## Rh(hfac)(CO)2* → Rh(hfac)(CO)* + CO* on Rh(111) + 10.2 Si/nm², 1.57 nm² cell, hfac: hexafluoroacetylacetonate
harmonic transition-state theory on RPBE//rev-vdW-DF2 results
remark: the barrier may be too high, as the path starts above the reactants' lowest state; may be too fast, as any rise to the separated fragments isn't counted
log10 of the reaction probability per incident gas molecule at 300 °C: -1.6